[DFT-PBEsol] CdCoMnSi in P4mm, (110) face, 5.8 Å film: net magnetic moment μ = 0.8 μB/atom
[DFT-HSE06] Co₉Nb₂Ta, (0001) thin film, about 12 Å thick (on the ordered crystal's own axes), with Al for the outermost Co: net magnetic moment μ = 0.5 μB/atom
[DFT-PBEsol] AlAg₂Mn₂S₆ in C2/m, (010) face, 15.2 Å film: net magnetic moment μ = 0.5 μB/atom
[DFT-HSE06] Co₂RhSc₃ in P4/mmm: net magnetic moment μ = 0.1 μB/atom
[DFT-r2SCAN] Co₉FeIn₂N₃ in P3̄m1: net magnetic moment μ = 1.0 μB/atom
[DFT-PBEsol] VCaRbI₆ in P312: net magnetic moment μ = 0.2 μB/atom
[DFT-HSE06] IrCeGe₃ in I4mm, (100) face, 4.4 Å film: net magnetic moment μ = 0.2 μB/atom
[r²SCAN+rVV10] Mn₂ScYCSi₂ in Cm, (010) face, 7.4 Å film: net magnetic moment μ = 0.7 μB/atom
[DFT-HSE06] CuAg₃Co₂ in P3m1: net magnetic moment μ = 0.7 μB/atom
[DFT-HSE06] SnAuGd in P6₃mc, (101̄0) face, 12.1 Å film: net magnetic moment μ = 2.4 μB/atom
[DFT-r2SCAN] Ga₃ZnIr₂Fe₄Ru₂Ti₄ in Fmm2: net magnetic moment μ = 0.2 μB/atom
[DFT-r2SCAN] Au₅V in P2/m: net magnetic moment μ = 0.5 μB/atom
[SOGGA] Al₄Rh₃Mn in P4/mmm: net magnetic moment μ = 0.2 μB/atom
[r²SCAN+D3(BJ)] H₄MnS₂Cl₂ in C2/m: net magnetic moment μ = 0.6 μB/atom
[r²SCAN+rVV10] CoCu3Al4 in P4/mmm, (110) surface, 6.2 Å film: net magnetic moment μ = 0.1 μB/atom
[DFT-r2SCAN] CoSc in Pm3̄m, (110) face, 10.9 Å film: net magnetic moment μ = 0.2 μB/atom